Calculated properties

DFT-r2SCAN predicts that monoclinic GeLaS₃ (P2₁/c, #14) has a me* of 1.40 m_0.
DFT-r2SCAN predicts that Ho2HgO4 (C2/m) has a me* of 1.20 m_0.